* TaW3Se8 [P-6m2], +1.6% biaxial strain in the (0001) plane: r²SCAN+rVV10 a 3.400 Å, c-axis lattice parameter 26.01 Å, density 8.699 g/cc, ⟨dNN⟩ 2.562 Å, shortest Se nearest-neighbour distance 2.554 Å, d_max from Se to its first coordination shell 2.584 Å
* orthorhombic Pt5Zn3 [No. 65], -1% uniaxial strain along [001]: r2SCAN meta-GGA a 7.420 Å, unit-cell parameter b 7.974 Å, c-axis lattice parameter 3.933 Å, density 16.72 g/cc, ⟨dNN⟩ 2.664 Å, shortest Pt nearest-neighbour distance 2.592 Å